Computed values

| Compound | Space group | Method | Result |
|---|---|---|---|
| AcZnAsO | P4/nmm | r2SCAN meta-GGA | ⟨q$_{Bader}$⟩(Ac) 2.15 e; ⟨q$_{Bader}$⟩(Zn) 0.53 e; ⟨q$_{Bader}$⟩(As) -1.24 e; ⟨q$_{Bader}$⟩(O) -1.44 e |
| K3Np3HfS8 | R-3m | r²SCAN+rVV10 | ⟨q$_{Bader}$⟩(K) 0.81 e; ⟨q$_{Bader}$⟩(Np) 1.88 e; ⟨q$_{Bader}$⟩(Hf) 2.25 e; ⟨q$_{Bader}$⟩(S) -1.29 e |
| NaMgSbSe$_{3}$ | P2$_{1}$/m | r²SCAN+rVV10 | ⟨q$_{Bader}$⟩(Na) 0.85 e; ⟨q$_{Bader}$⟩(Mg) 1.67 e; ⟨q$_{Bader}$⟩(Sb) 1.07 e; ⟨q$_{Bader}$⟩(Se) -1.20 e |
| Ba$_{4}$YFe$_{3}$O$_{12}$ | P$\bar{1}$ | r²SCAN+U | ⟨q$_{Bader}$⟩(Ba) 1.61 e; ⟨q$_{Bader}$⟩(Y) 2.20 e; ⟨q$_{Bader}$⟩(Fe) 1.92 e; ⟨q$_{Bader}$⟩(O) -1.20 e |